First-principles data

Sc2InAlN4 (P2/m, no. 10) | PET-OMAD-S (machine-learned potential) | lowest Γ-point phonon frequency excluding acoustic modes (imaginary reported as negative) 154.2 1/cm